Computed values

We ran MACE-MPA-0 (machine-learned potential) on tetragonal Ga2MnBaGe (P4/mmm) (+2.4% biaxial (100) strain at constant perpendicular cell length) and found that its E(ε) − E(0) is 11.32 meV atom⁻¹ and its average in-plane stress (tensile positive) is 3.187 GPa.